Calculated properties

Crystal, System, Theory, Remark, Logarithm of the equilibrium constant (log_10 K) at 25 °C
[CrO2(OH)2](aq) + C2H2O4(aq) = [CrO2(C2O4)(H2O)](aq) + H2O, "ligand, in any protonation state: oxalate", r²SCAN-D4/SMD//B3LYP-D4 with no outer waters, "not checked against measurements, and ωB97M-V/SMD's mean absolute error on binding constants is 9.3 log units", -3.8